{"formula": "Pd3Ge", "sg": "#140", "xc": "r²SCAN", "magnetic moment [μB per atom]": 0.00}
{"formula": "Ti2NbPd", "sg": "#123", "xc": "r²SCAN+rVV10", "magnetic moment [μB per atom]": 0.00}
{"formula": "Cd4Se3S", "sg": "#25", "xc": "r²SCAN+rVV10", "magnetic moment [μB per atom]": 0.00}
{"formula": "CrV(P2O7)2", "sg": "P1", "xc": "r²SCAN+U", "remark": "the magnetic order is undecided", "magnetic moment [μB per atom]": 0.15}
{"formula": "GaSbS4", "sg": "#10", "xc": "r²SCAN+rVV10", "magnetic moment [μB per atom]": 0.00}
{"formula": "HgTl5Te2", "sg": "#55", "xc": "r²SCAN", "magnetic moment [μB per atom]": 0.00}
{"formula": "Rh2(SO4)3", "sg": "#148", "xc": "HSE06", "magnetic moment [μB per atom]": 0.00}
{"formula": "MoO3", "sg": "#60", "xc": "PBEsol", "magnetic moment [μB per atom]": 0.00}
{"formula": "In2SnSe", "sg": "I-42d", "xc": "HSEsol", "magnetic moment [μB per atom]": 0.00}
{"formula": "Zr6Pb2O", "sg": "#128", "xc": "r²SCAN", "magnetic moment [μB per atom]": 0.00}
{"formula": "Pb3(BO3)2", "sg": "#2", "xc": "HSE06", "magnetic moment [μB per atom]": 0.00}
{"formula": "Pb2TeBr2", "sg": "#62", "xc": "HSEsol", "magnetic moment [μB per atom]": 0.00}
{"formula": "Ga2SiTe", "sg": "P-4m2", "xc": "r²SCAN", "magnetic moment [μB per atom]": 0.00}
{"formula": "Sr4TeSe3", "sg": "#160", "xc": "r²SCAN+rVV10", "magnetic moment [μB per atom]": 0.00}
{"formula": "Si2Se3", "sg": "Pnma", "xc": "r²SCAN+rVV10", "magnetic moment [μB per atom]": 0.00}
{"formula": "ScIr3B2", "sg": "#189", "xc": "r²SCAN", "remark": "the magnetic order is undecided", "magnetic moment [μB per atom]": 0.04}